Simulation summary

Calculations on monoclinic ReSnS4 (#10) (on the lattice of SnReSe4) with PBE yield a magnetic moment of 0.17 Bohr magnetons per atom.
Calculations on tetragonal Ti2CaBaO6 (#123) with PBEsol yield a mean atomic volume of 11.9 A^3/atom.
Calculations on rhombohedral NbTaLi2O6 (#148) (+1.5% uniaxial strain along [0001]) with SevenNet-l3i5 (machine-learned potential) yield a strain energy of 1.421 meV per atom and a uniaxial tensile stress (negative in compression) of 2.793 GPa.
Calculations on orthorhombic ordered Sn0.25Ge0.125Si0.625 (#35) with PBEsol yield a formation energy per atom of 0.11 eV/atom.
Calculations on tetragonal ordered W0.5Mo0.5O3 (#129) (-0.5% biaxial strain in the (001) plane) with PBE yield a strain energy of 0.905 meV per atom and a mean in-plane stress (negative in compression) of -1.842 GPa.
With PBE, we obtain for marcasite FeTe2 (Pnnm) (-3% uniaxial strain along [010], other dimensions held) a strain energy of 14.37 meV per atom and a uniaxial tensile stress (negative in compression) of -7.458 GPa.
With r²SCAN+D3(BJ), we obtain for trigonal Sn2Cu7Ag2Sb (#156) a density of states within about 0.4 eV of the Fermi energy of 0.223 states/eV per atom.
In the lab, Pd (Fm-3m) shows a density of 12.03 g/cm³ (293 K). Calculations on hcp palladium with PBEsol yield a ρ of 12.09 g/cm^3, an avg. NN distance r_NN of 2.719 Å, a cell length a of 2.719 Å, a lattice constant c of 4.567 Å and an average Pd-site bond length (12 nearest neighbors) of 2.745 Å.